Simulation summary

Compound & Case & Method & Remark & Result \\
\hline
otherwise H-covered Ge(001)-2×1, strained by −1.5% in its plane & reaction Cl* + H* → HCl(g) (recombinative desorption) with one atom from each of two neighbouring top atoms that aren't dimerised (GeH-Cl and GeH-H), 2.48 nm² cell & HSE06-D3(BJ)//r2SCAN+rVV10 & not checked against measurements & reaction energy (to the separated products) 0.56 eV; reaction energy (to the adsorbed products, before desorption) 0.36 eV; desorption energy of the gaseous product 0.19 eV \\
a free-standing (101) film of 5 cation layers cut from monoclinic (P21/c) Hf0.5Zr0.5O2 & Hf and Zr in alternate planes, bare & HSE06 on r2SCAN+rVV10 geometries & this method missed its lab check; the k-mesh can miss a band edge & ionisation energy (from the bulk band edge, face with the higher vacuum level) 8.02 eV; ionisation energy (from the bulk band edge, face with the lower vacuum level) 7.27 eV \\